- Sn2S3, Sb_S (2-fold site) in a sheet, sublattice concentration 1/18: rev-vdW-DF2 (remark: doubtful: it includes the strain energy of another functional's geometry) substitution energy E_sub 1.59 eV
- 1T-NbS2, Se_S, sublattice concentration 1/18: SevenNet-l3i5 (machine-learned potential) (remark: doubtful: it includes the strain energy of another functional's geometry) substitution energy E_sub 0.25 eV